Calculated properties

Mo→Ir substitution (Mo in place of Ir) at the Σ3 (112)[1-10] symmetric tilt GB in CsCl-structure IrAl, area per solute atom of 0.88 nm² by DFT (PBEsol) (remark: not checked against measurements) => segregation energy from a substitutional site in bulk IrAl (negative if bound) (most stable site) 0.13 eV